formula	space group	system	method	remark	result
Al2In2NPAs2	Aem2	-	r²SCAN	-	V/N 21 A^3/atom
Sr5PbSe6	P-31m	-	GAM	without LO-TO splitting	maximum zone-center phonon frequency (no LO-TO splitting) 163 cm^-1
GaNaCl3Br	Cm	-3.6% strain applied along the [010] axis	HSE06	-	calculated band-gap energy 5.3 eV
PtFe7	I4/mmm	-	PBEsol	-	bulk elastic modulus 195 GPa
SnIn7Ba2	P-4m2	-0.5% strain applied along the [110] axis	PBEsol	-	strain energy 0.119 meV atom⁻¹; tension-positive uniaxial stress -0.247 GPa
Ga6Al2Se5S3	P3m1	-	CAM-B3LYP	-	calculated band-gap energy 4.6 eV
BaPr2Sc2O7	I4/mmm	-	MACE-MPA-0 (machine-learned potential)	without LO-TO splitting	maximum zone-center phonon frequency (no LO-TO splitting) 649 cm^-1
ordered In0.5Ga0.5P0.25As0.75	Cc	P1 site ordering, fraction of unlike pairs = 58%	PBEsol	-	E_form -0.2 eV per atom
ordered In0.75Ga0.25P0.5Sb0.5	Pm	-	MN15-L	-	N(E) within ~0.2 eV of EF 0.064 states/eV per atom
Pr2CoCrO6	R-3	-	SevenNet-l3i5 (machine-learned potential)	-	V/N 12 A^3/atom
MgHg2Zn2Se5	C2221	-	SOGGA	doubtful: the gap is so narrow that the bands may be inverted	orientationally averaged effective hole mass (harmonic average) 0.114 m0
AlZnCo2Pd2Ti2	P-4m2	-	WC	doubtful: it includes the strain energy of another functional's geometry	E_form -0.6 eV per atom
AlSrGeH	P3m1	ε_biax = +2% in the (10-10) plane, all other strains zero	PBEsol	-	orientationally averaged effective hole mass (harmonic average) 1.075 m0; strain energy 5.360 meV atom⁻¹; direction-averaged in-plane stress σip (positive for tension) 2.266 GPa
YB2C	Pmma	-	HSE06	-	calculated band-gap energy 0.0 eV
CS2	Cmce	at 2 GPa	HSE06+D3	-	V/N 23 A^3/atom
Hf2SnSSe5	Cm	-	rev-vdW-DF2	doubtful: the gap is so narrow that the bands may be inverted	me* 0.64 m0